DFT results

According to r²SCAN+rVV10, the band of the O-H stretch of weakly hydrogen-bonded OH bonded to Si (the higher in wavenumber of 2 such; 3 modes per cell) at the reacting site before the step O-H* + HfBr4 → O-HfBr3* + HBr on α-cristobalite SiO2(101) with 4.9 single silanols per nm² (1.6 nm² cell) has an average interatomic distance in the bonds that stretch of 0.964 Å, an interatomic force constant along the bond axis, from the Cartesian Hessian of 48.9 eV/Å² and a hydrogen-to-oxygen distance in the hydrogen bond of 2.55 Å.